DFT results

compound  system  functional  remark  result
amorphous In-Ga-Zn oxide (In:Ga:Zn = 10:1:1)  O atom (bonded to 4 In; to 3 In without the defect; 2.77 Å from the defect) at interstitial H (charge -1; as a hydroxyl; nearest metals In at 2.4 Å, In at 2.5 Å, In at 2.5 Å, In at 2.6 Å and In at 3.1 Å)  LAK on r2SCAN geometries  such values missed their lab check; a learned potential made the glass; it may ionize in a larger cell; metals trap two of the electrons, and in HSE06 such forms are almost never as stable as charge +1; includes a lasting rearrangement of the glass  ¹⁷O quadrupole coupling constant (C_Q) 2.18 MHz
amorphous oxide with a metal composition of In:Ga:Zn = 1:1:4  O atom (bonded to 1 Ga and 3 Zn; 3.79 Å from the defect) at interstitial H (charge -1; as a hydroxyl; nearest metals Ga at 2.5 Å, Zn at 2.6 Å, Zn at 2.6 Å, In at 2.6 Å and Zn at 2.7 Å)  DFT (r2SCAN)  such values missed their lab check; a learned potential made the glass; it may ionize in a larger cell; metals trap two of the electrons, and in HSE06 such forms are almost never as stable as charge +1; the sign means little, as η is near 1  ¹⁷O quadrupole coupling constant (C_Q) -2.36 MHz; EFG tensor asymmetry 0.94